Simulation summary

Within DFT (PBE), Ni7Al2Sn2 in P-6m2 is found to have a theoretical energy band gap of 0.00 eV.